Calculated properties

When Os–vacancy pair on the Al sublattice in OsAl (No. 221) is calculated with PBEsol + transition-state theory with r2SCAN vibrations (remark: the same calculation in r2SCAN missed its lab check on diffusion in compounds; its lowest form is Os vacancy plus 2 × Os on Al's site; a lower path may exist), the lg D of the migrating defect, D in cm² s⁻¹, 300 °C is -30.2.
We ran RPBE + transition-state theory with r2SCAN vibrations on a single Si vacancy at the mixed Si/Ti-terminated TiSi(001) surface (FeB type) (bulk-terminated, minimum-surface-energy termination) (remark: the same calculation in r2SCAN missed its lab check on pure metals' adatoms; uses lower magnetic states in which it wasn't relaxed; this ideal face wouldn't be stable in equilibrium) and found that its log10 of the surface-defect hopping diffusivity in cm²/s at 300 °C, parallel to [010] is -19.0, its log10 of the mass-transfer surface diffusivity δ$_{s}$·D$_{s}$ in cm^3/s along [010] at 100 °C, stoichiometric composition is -54.4, its log10 of the mass-transfer surface diffusivity δ$_{s}$·D$_{s}$ in cm^3/s along [010] at 300 °C, stoichiometric composition is -38.3 and its log10 of the mass-transfer surface diffusivity δ$_{s}$·D$_{s}$ in cm^3/s along [010] at 400 °C, stoichiometric composition is -33.9.
We ran PBEsol + transition-state theory with r2SCAN vibrations on Nb adatom on D0_22 Al$_{3}$Nb(110) (Al-terminated) (bulk-terminated, minimum-surface-energy termination) (remark: the same calculation in r2SCAN missed its lab check on pure metals' adatoms; its lowest form is Nb on Al's site plus Al adatom) and found that its log10 of the defect diffusion coefficient in cm²/s at 300 °C perpendicular to [$\bar{1}$10] is -15.3, its log10(δD_s / cm³ s⁻¹) at 100 °C across [$\bar{1}$10], stoichiometric crystal is -56.9, its log10(δD_s / cm³ s⁻¹) at 300 °C across [$\bar{1}$10], stoichiometric crystal is -40.0 and its log10(δD_s / cm³ s⁻¹) at 400 °C across [$\bar{1}$10], stoichiometric crystal is -35.3.
When a Li vacancy in LiAl (No. 227) is calculated with r2SCAN + transition-state theory with r2SCAN vibrations (remark: this method missed its lab check on diffusion in compounds; the barrier is too low for transition-state theory), the lg D of the migrating defect, D in cm² s⁻¹, 300 °C is -3.6.
We ran PBEsol + transition-state theory with r2SCAN vibrations on the Sc adatom on Al-terminated L12 Al3Sc(210) (bulk-terminated, minimum-surface-energy termination) (remark: the same calculation in r2SCAN missed its lab check on pure metals' adatoms; a lower path may exist; uses lower magnetic states in which it wasn't relaxed; this ideal face wouldn't be stable in equilibrium) and found that its log10 of the defect diffusion coefficient in cm²/s at 300 °C perpendicular to [001] is -19.8.
We ran r2SCAN + transition-state theory with r2SCAN vibrations on the Zr adatom on Al-terminated L12 Al3Zr(110) (bulk-terminated, minimum-surface-energy termination) (remark: this method missed its lab check on pure metals' adatoms; uses lower magnetic states in which it wasn't relaxed) and found that its log10 of the defect diffusion coefficient in cm²/s at 300 °C perpendicular to [001] is -13.8, its log10(δD_s / cm³ s⁻¹) at 100 °C across [001], stoichiometric crystal is -42.4, its log10(δD_s / cm³ s⁻¹) at 300 °C across [001], stoichiometric crystal is -30.8 and its log10(δD_s / cm³ s⁻¹) at 400 °C across [001], stoichiometric crystal is -27.6.
When an Al interstitial in Al$_{5}$Mo (No. 167) is calculated with RPBE + transition-state theory with r2SCAN vibrations (remark: the same calculation in r2SCAN missed its lab check on diffusion in compounds; a lower path may exist), the log10 of the defect diffusion coefficient along the c axis in cm²/s at 300 °C is -4.8.
We ran RPBE + transition-state theory with r2SCAN vibrations on the Al adatom on Al/Zr-terminated CrB-type ZrAl(001) (ideal cut) (remark: the same calculation in r2SCAN missed its lab check on pure metals' adatoms; no saddle was resolved above the path's highest minimum; the saddle point is unconfirmed; uses lower magnetic states in which it wasn't relaxed; this ideal face wouldn't be stable in equilibrium) and found that its log10 of the defect diffusion coefficient in cm²/s at 300 °C perpendicular to [100] is -15.6.
We ran RPBE + transition-state theory with r2SCAN vibrations on interstitial Si in IrSi (Pnma) (remark: the same calculation in r2SCAN missed its lab check on diffusion in compounds; the perfect crystal would probably distort at 0 K; the crystal distorts easily, so it may depend on the cell) and found that its log10 of the defect diffusion coefficient along the c axis in cm²/s at 300 °C is -6.7.
We ran r2SCAN + transition-state theory with r2SCAN vibrations on a Ru interstitial in Ru$_{2}$Si (No. 62) (remark: this method missed its lab check on diffusion in compounds; its lowest form is Ru on Si's site plus Si interstitial) and found that its log10 of the defect diffusion coefficient along the c axis in cm²/s at 300 °C is -10.7.
When V on Al's site paired with one Al vacancy in Al3V (I4/mmm) (D022 structure) is calculated with PBEsol + transition-state theory with r2SCAN vibrations (remark: the same calculation in r2SCAN missed its lab check on diffusion in compounds; uses lower magnetic states in which it wasn't relaxed), the log10 of the defect diffusion coefficient along the c axis in cm²/s at 300 °C is -13.0.
We ran RPBE + transition-state theory with r2SCAN vibrations on a Si vacancy in TaSi$_{2}$ (No. 180) (remark: the same calculation in r2SCAN missed its lab check on diffusion in compounds) and found that its log10 of the defect diffusion coefficient along the c axis in cm²/s at 300 °C is -9.2.
When an adsorbed molybdenum atom on the (110) facet of bcc molybdenum (unreconstructed surface) is calculated with RPBE + transition-state theory with r2SCAN vibrations (remark: the same calculation in r2SCAN missed its lab check), the log10 of the surface-defect hopping diffusivity in cm²/s at 300 °C, parallel to [001] is -7.8, the log10 of the surface diffusion coefficient for mass transport times layer thickness, δD_s in cm³/s, along [001] at 100 °C is -31.8, the log10 of the surface diffusion coefficient for mass transport times layer thickness, δD_s in cm³/s, along [001] at 300 °C is -24.2 and the log10 of the surface diffusion coefficient for mass transport times layer thickness, δD_s in cm³/s, along [001] at 400 °C is -22.1.
When the Y adatom on Y-terminated CrB-type YSi(010) (ideal cut, lowest-energy termination) is calculated with r2SCAN + transition-state theory with r2SCAN vibrations (remark: this method missed its lab check on pure metals' adatoms; uses lower magnetic states in which it wasn't relaxed; this ideal face wouldn't be stable in equilibrium), the log10 of the surface-defect hopping diffusivity in cm²/s at 300 °C, parallel to [001] is -7.2, the log10 of the mass-transfer surface diffusivity δ$_{s}$·D$_{s}$ in cm^3/s along [001] at 100 °C, stoichiometric composition is -49.9, the log10 of the mass-transfer surface diffusivity δ$_{s}$·D$_{s}$ in cm^3/s along [001] at 300 °C, stoichiometric composition is -35.7 and the log10 of the mass-transfer surface diffusivity δ$_{s}$·D$_{s}$ in cm^3/s along [001] at 400 °C, stoichiometric composition is -31.8.
When an adatom of palladium on the Pd–Si-terminated (10$\bar{1}$0) facet of Pd$_{2}$Si in the Fe$_{2}$P structure (bulk-terminated, minimum-surface-energy termination) is calculated with PBEsol + transition-state theory with r2SCAN vibrations (remark: the same calculation in r2SCAN missed its lab check on pure metals' adatoms; the vibrations may not be converged with the k-points; the crystal distorts easily, so it may depend on the cell; may be far off, as the crystal is nearly unstable), the log10 of the surface-defect hopping diffusivity in cm²/s at 300 °C, parallel to [001] is -10.1, the log10 of the mass-transfer surface diffusivity δ$_{s}$·D$_{s}$ in cm^3/s along [001] at 100 °C, stoichiometric composition is -25.7, the log10 of the mass-transfer surface diffusivity δ$_{s}$·D$_{s}$ in cm^3/s along [001] at 300 °C, stoichiometric composition is -20.8 and the log10 of the mass-transfer surface diffusivity δ$_{s}$·D$_{s}$ in cm^3/s along [001] at 400 °C, stoichiometric composition is -19.5.
We ran PBEsol + transition-state theory with r2SCAN vibrations on a single Rh vacancy at the mixed Al/Rh-terminated RhAl(110) surface (CsCl type) (unreconstructed surface) (remark: the same calculation in r2SCAN missed its lab check on pure metals' adatoms) and found that its log10 of the surface-defect hopping diffusivity in cm²/s at 300 °C, parallel to [001] is -20.8, its log10 of the mass-transfer surface diffusivity δ$_{s}$·D$_{s}$ in cm^3/s along [001] at 100 °C, stoichiometric composition is -52.6, its log10 of the mass-transfer surface diffusivity δ$_{s}$·D$_{s}$ in cm^3/s along [001] at 300 °C, stoichiometric composition is -37.8 and its log10 of the mass-transfer surface diffusivity δ$_{s}$·D$_{s}$ in cm^3/s along [001] at 400 °C, stoichiometric composition is -33.6.
When Si on Nb's site paired with one Nb vacancy in NbSi2 (P6222) is calculated with RPBE + transition-state theory with r2SCAN vibrations (remark: the same calculation in r2SCAN missed its lab check on diffusion in compounds; a lower path may exist), the log10 of the defect diffusion coefficient along the c axis in cm²/s at 300 °C is -34.3.
When the Cu vacancy on Al-terminated C2/m CuAl(11-1) (top atoms shifted to the lowest form found in the cut's own cell, cell with β = 125°) is calculated with r2SCAN + transition-state theory with r2SCAN vibrations (remark: this method missed its lab check on pure metals' adatoms; its lowest form is Al vacancy plus Al on Cu's site; a lower path may exist; this form of the face wouldn't be stable in equilibrium), the log10 of the surface-defect hopping diffusivity in cm²/s at 300 °C, parallel to [1$\bar{1}$0] is -14.0.
We ran r2SCAN + transition-state theory with r2SCAN vibrations on the La vacancy at the Si-terminated LaSi$_{2}$(112) surface (ThSi$_{2}$ structure) (bulk-terminated, minimum-surface-energy termination) (remark: this method missed its lab check on pure metals' adatoms; a lower path may exist; this ideal face wouldn't be stable in equilibrium) and found that its log10 of the defect diffusion coefficient in cm²/s at 300 °C perpendicular to [$\bar{1}$10] is -17.9, its log10(δD_s / cm³ s⁻¹) at 100 °C across [$\bar{1}$10], stoichiometric crystal is -40.6, its log10(δD_s / cm³ s⁻¹) at 300 °C across [$\bar{1}$10], stoichiometric crystal is -29.8 and its log10(δD_s / cm³ s⁻¹) at 400 °C across [$\bar{1}$10], stoichiometric crystal is -26.8.
When Zr_ads on Si-terminated C49-ZrSi$_{2}$(021) (unreconstructed surface) is calculated with r2SCAN + transition-state theory with r2SCAN vibrations (remark: this method missed its lab check on pure metals' adatoms; a lower path may exist; a lower form of the defect may exist; uses lower magnetic states in which it wasn't relaxed; another, rearranged cut of this plane is lower; this ideal face wouldn't be stable in equilibrium), the log10 of the defect diffusion coefficient in cm²/s at 300 °C perpendicular to [100] is -16.8, the log10(δD_s / cm³ s⁻¹) at 100 °C across [100], stoichiometric crystal is -59.5, the log10(δD_s / cm³ s⁻¹) at 300 °C across [100], stoichiometric crystal is -41.9 and the log10(δD_s / cm³ s⁻¹) at 400 °C across [100], stoichiometric crystal is -37.1.
We ran r2SCAN + transition-state theory with r2SCAN vibrations on a single Rh vacancy at the mixed Rh/Si-terminated RhSi(010) surface (MnP type) (unreconstructed surface) (remark: this method missed its lab check on pure metals' adatoms; a lower path may exist) and found that its log10 of the defect diffusion coefficient in cm²/s at 300 °C perpendicular to [100] is -24.6, its log10(δD_s / cm³ s⁻¹) at 100 °C across [100], stoichiometric crystal is -55.3, its log10(δD_s / cm³ s⁻¹) at 300 °C across [100], stoichiometric crystal is -38.6 and its log10(δD_s / cm³ s⁻¹) at 400 °C across [100], stoichiometric crystal is -34.0.
When an aluminum adatom on the (110) face of fcc aluminum (unreconstructed surface) is calculated with PBEsol + transition-state theory with r2SCAN vibrations (remark: the same calculation in r2SCAN missed its lab check; this ideal face wouldn't be stable in equilibrium), the log10 of the defect diffusion coefficient in cm²/s at 300 °C perpendicular to [$\bar{1}$10] is -5.7.
When an Al interstitial in Al$_{3}$Hf (No. 139) (tetragonal D0_22-ordered, space group I4/mmm (No. 139)) is calculated with PBEsol + transition-state theory with r2SCAN vibrations (remark: the same calculation in r2SCAN missed its lab check on diffusion in compounds), the log10 of the defect diffusion coefficient along the c axis in cm²/s at 300 °C is -13.4.
When Si–vacancy pair on the Ni sublattice in Ni$_{2}$Si (No. 62) is calculated with PBEsol + transition-state theory with r2SCAN vibrations (remark: the same calculation in r2SCAN missed its lab check on diffusion in compounds), the log10(D$_{defect}$,b / cm² s⁻¹) at 300 °C is -14.1.
We ran PBEsol + transition-state theory with r2SCAN vibrations on the Si adatom on CuAl$_{2}$-structured Hf$_{2}$Si(101) with mixed Hf–Si termination (bulk-terminated, minimum-surface-energy termination) (remark: the same calculation in r2SCAN missed its lab check on pure metals' adatoms; this ideal face wouldn't be stable in equilibrium) and found that its log10 of the defect diffusion coefficient in cm²/s at 300 °C perpendicular to [$\bar{1}$$\bar{1}$1] is -25.1.
We ran RPBE + transition-state theory with r2SCAN vibrations on the Si vacancy on Si-terminated fluorite NiSi2(111) (bulk-terminated, minimum-surface-energy termination) (remark: the same calculation in r2SCAN missed its lab check on pure metals' adatoms; this ideal face wouldn't be stable in equilibrium) and found that its common logarithm of the diffusion coefficient of the individual defect in cm²/s at 300 °C is -11.0.
We ran RPBE + transition-state theory with r2SCAN vibrations on Ru vacancy in RuAl (Pm-3m) (remark: the same calculation in r2SCAN missed its lab check on diffusion in compounds; uses lower magnetic states in which it wasn't relaxed) and found that its lg D of the migrating defect, D in cm² s⁻¹, 300 °C is -19.7.
When a Ca vacancy in CaSi (No. 63) is calculated with r2SCAN + transition-state theory with r2SCAN vibrations (remark: this method missed its lab check on diffusion in compounds; uses lower magnetic states in which it wasn't relaxed), the lg D of the migrating defect in the [100] direction (a axis), D in cm² s⁻¹, 300 °C is -12.8.
We ran PBEsol + transition-state theory with r2SCAN vibrations on an Al interstitial in Pd$_{2}$Al$_{3}$ (No. 164) (remark: the same calculation in r2SCAN missed its lab check on diffusion in compounds) and found that its log₁₀(D$_{d}$ / cm² s⁻¹) of the defect itself at 300 °C, perpendicular to the c axis is -9.3.
When a Ni interstitial in Al$_{3}$Ni (No. 62) is calculated with r2SCAN + transition-state theory with r2SCAN vibrations (remark: this method missed its lab check on diffusion in compounds), the log10(D$_{defect}$,b / cm² s⁻¹) at 300 °C is -9.5.
When adsorbed atomic Si on Hf/Si-terminated HfSi$_{2}$(001) (C49 structure) (unreconstructed surface) is calculated with PBEsol + transition-state theory with r2SCAN vibrations (remark: the same calculation in r2SCAN missed its lab check on pure metals' adatoms; this ideal face wouldn't be stable in equilibrium), the log10 of the surface-defect hopping diffusivity in cm²/s at 300 °C, parallel to [100] is -5.8.
When Ti_ads on Si-terminated C49-TiSi$_{2}$(021) (unreconstructed surface) is calculated with r2SCAN + transition-state theory with r2SCAN vibrations (remark: this method missed its lab check on pure metals' adatoms; uses lower magnetic states in which it wasn't relaxed; another, rearranged cut of this plane is lower; this ideal face wouldn't be stable in equilibrium), the log10 of the surface-defect hopping diffusivity in cm²/s at 300 °C, parallel to [100] is -13.4, the log10 of the mass-transfer surface diffusivity δ$_{s}$·D$_{s}$ in cm^3/s along [100] at 100 °C, stoichiometric composition is -46.8, the log10 of the mass-transfer surface diffusivity δ$_{s}$·D$_{s}$ in cm^3/s along [100] at 300 °C, stoichiometric composition is -33.8 and the log10 of the mass-transfer surface diffusivity δ$_{s}$·D$_{s}$ in cm^3/s along [100] at 400 °C, stoichiometric composition is -30.2.